First-principles data

Al6CuRu (Fm-3m) by DFT-PBEsol -> volume per atom 14.3 A^3/atom
W2C (Pnnm) by optB88-vdW -> volume per atom 12.6 A^3/atom